Calculated properties

GeCl4(ads) on a-Al2O3, OH site density 7.2 /nm², undissociated, 0.90 molecules/nm² by HSE06-D3//r²SCAN+rVV10 (remark: not checked against measurements; one small patch, and a learned potential made the glass; the surface is metastable, as it has a lower form; a bond of the surface opens) -> ΔE_ads (negative means binding) -1.02 eV
Al(N(CH3)2)F2 adspecies on the Al-terminated (110) surface of Al3Ti by RPBE//rev-vdW-DF2 (remark: the same calculation in rev-vdW-DF2 missed its lab check) -> binding energy to the surface (negative if bound) -1.52 eV, formation energy referenced to solid Al and gas-phase CH4, NH3, HF and H2 -1.92 eV
ZrI3 adsorbed on Si-terminated ZrSi2(021) (axes c < a < b) by rev-vdW-DF2 (remark: this method missed its lab check) -> binding energy to the surface (negative if bound) -4.06 eV, E_form (ref. Zr(s), HI(g), H2(g)) -6.42 eV
CH3OH adsorbed on Si-terminated MnP-type RhSi(011) (axes b < a < c) by optB88-vdW//rev-vdW-DF2 (remark: the same calculation in rev-vdW-DF2 missed its lab check) -> binding energy to the surface (negative if bound) -0.91 eV, reaction energy to form it from the gases CH4, H2O and H2 0.24 eV
GaCl3 adsorbed on bare amorphous InGaZnO4, coverage 0.86 per nm², intact by RPBE-D3//r²SCAN+rVV10 (remark: not checked against measurements; partly dissociated, with a bond stretched by over 18%; one small patch, and a learned potential made the glass; counts from the monomer, though the vapour can be largely dimers) -> ΔE_ads (negative means binding) -2.36 eV
BCl3 on β-Si3N4(0001) with 6.0 F and 6.0 NH per nm², undissociated, 0.67 molecules/nm² by rev-vdW-DF2//r²SCAN+rVV10 (remark: not checked against measurements) -> ΔE_ads (negative means binding) -0.32 eV
Sn(NMe2)4 adsorbed on chlorinated rutile TiO2(110), with 2.6 terminal Cl and 2.6 bridging Cl per nm², undissociated, 0.87 molecules/nm² by HSE06-D3//r²SCAN+rVV10 (remark: not checked against measurements; the gap nearly closes, so it's sensitive to the cell and method; depends on the slab's thickness; a bond of the surface opens) -> ΔE_ads (negative means binding) -1.17 eV
acetylacetone (enol) adsorbed on Si(111), with one H on each top Si atom, undissociated, 0.87 molecules/nm² by CCSD(T)-corrected RPA+rSE//r²SCAN+rVV10 (remark: not checked against measurements; at best metastable, as a reacted form is lower in r2SCAN+rVV10) -> ΔE_ads (negative means binding) -0.35 eV
Mo(NMe2)4 adsorbed on amorphous HfO2 with 6.7 OH per nm², undissociated, 0.84 molecules/nm² by rev-vdW-DF2//r²SCAN+rVV10 (remark: not checked against measurements; one small patch, and a learned potential made the glass; at best metastable, as a reacted form is lower in r2SCAN+rVV10) -> ΔE_ads (negative means binding) -1.00 eV
AsH3 adsorbed on bare TiSi2(001), Strukturbericht type C54, undissociated, 0.64 molecules/nm² by RPBE (remark: not checked against measurements; the thin slab distorts; the surface is metastable, as it has a lower form; at best metastable, as a reacted form is lower in r2SCAN+rVV10) -> ΔE_ads (negative means binding) -0.44 eV
pyridine adsorbed on W(110), with half a layer of O in threefold hollows (2×1), undissociated, 0.88 molecules/nm² by rev-vdW-DF2 (remark: not checked against measurements) -> ΔE_ads (negative means binding) -1.16 eV
PH3 adsorbate on a Mo/Si-terminated (110) slab of tetragonal MoSi2 by rev-vdW-DF2 (remark: this method missed its lab check) -> binding energy to the surface (negative if bound) -1.55 eV
SiH2(NHtBu)2 adsorbed on Ge(100)-(2×1), with one H on each dimer atom, coverage 0.39 per nm², intact by HSE06-D3//r²SCAN+rVV10 (remark: not checked against measurements) -> ΔE_ads (negative means binding) -0.71 eV
HfCl4 on Si0.5Ge0.5(100) with Si–OH and Ge–H on every dimer, arranged on alternate sides of the row, undissociated, 0.82 molecules/nm² by RPA+rSE@PBEsol//r²SCAN+rVV10 (remark: not checked against measurements; one random arrangement of the alloy) -> ΔE_ads (negative means binding) -1.32 eV
adsorbed Al(C2H5)F2 on Al/Ni-terminated NiAl(110) by r²SCAN+rVV10//rev-vdW-DF2 (remark: the same calculation in rev-vdW-DF2 missed its lab check) -> binding energy to the surface (negative if bound) -2.13 eV, formation energy relative to Al(s), CH4(g), HF(g) and H2(g) -3.25 eV
adsorbed H2 on Ni/Si-terminated NiSi(111) by optB88-vdW//rev-vdW-DF2 (remark: the same calculation in rev-vdW-DF2 missed its lab check) -> binding energy to the surface (negative if bound) -0.08 eV